First-principles data

Formula	Theory	Remark	Energy of the proposed path's top above the adsorbed reactant [eV]
Al(CH3)Cl2* dissociation into AlCl2* and CH3* on Ru(0001)	rev-vdW-DF2	this method missed its lab check; a bond is so stretched that an adsorbate may be little more than its pieces; no saddle, as the path falls straight to the products	0.23